Simulation summary

Task: estimate the optB88-vdW result for Sn6CuAuAg4 (R-3, rhombohedral) (remark: doubtful: it includes the strain energy of another functional's geometry).
Answer: ΔEf 0.0 eV atom⁻¹